Calculated properties

When Au2 In1 Ni1 (space group I4/mmm) is calculated with PET-OMat-S (machine-learned potential), the bulk modulus is 125 GPa.
We ran CHGNet 0.3.0 (machine-learned potential) on Hf1 Nb1 O7 Si2 (space group C2) (remark: doubtful: it relaxed to a cell whose proportions differ from the given one's by over 8%) and found that its bulk modulus is 117 GPa.
When Li1 Rb1 Sb1 Tl1 (space group R3m) is calculated with AM05, the bulk modulus is 15 GPa.
We ran GGA-PBEsol on Al1 Cd1 S1 Sb1 (space group R3m) and found that its bulk modulus is 55 GPa.